First-principles data

Compound  Space group  Case  Method  He vibrational energy ħω (lowest of three modes, frozen host lattice) [meV]  ħω_2 of He in the frozen host (ω1 ≤ ω2 ≤ ω3) [meV]  Highest He vibrational frequency ħω in the rigid-lattice approximation [meV]
CTi  Fm-3m  He_i, most stable configuration, He on the site of a displaced C atom, 6 Ti and 4 C neighboring He, host C left off lattice positions  r²SCAN  43  45  67
AlSc  Pm-3m  one He atom captured by the Al monovacancy, He coordinated by 8 Sc and 6 Al  r²SCAN  33  33  33